Compound & System & Theory & Remark & Core-level Zr 3d5/2 binding-energy shift (relative to the substrate's own line) [eV] & Initial-state part of the Zr 3d5/2 shift (relative to the substrate's own line) [eV] & Final-state (screening) part of the Zr 3d5/2 shift (relative to the substrate's own line) [eV] \\
\hline
hydroxylated monoclinic ZrO2(-111), with 4.5 bridging OH per nm² & surface Zr atom (bonded to 8 O; 1.9 Å below the adsorbate-free surface's top heavy atom) beside intact adsorbed HCOOH, coverage 0.75 per nm² & r2SCAN ΔSCF on r2SCAN+rVV10 geometries & its lab check passed, but had no case like this; at best metastable, as a reacted form is lower; a bond of the surface opens; less sure for a transition metal in a compound & 0.20 & 0.15 & 0.05 \\